With r2SCAN, we obtain for the In₃GaAs₂Sb₂(010) surface (Cm, no. 8) (thickness t = 11.0 Å) a mean distance to the closest neighbouring atom of 2.596 angstrom, a geometric slab thickness excluding atomic radii of 9.665 angstrom and a shortest interatomic distance of 2.416 angstrom.
Calculations on Ga8Al2AsP3Sb6 (P1) with PBE+D3 (remark: doubtful: it includes the strain energy of another functional's geometry) yield a ΔHf of -0.25 eV atom⁻¹.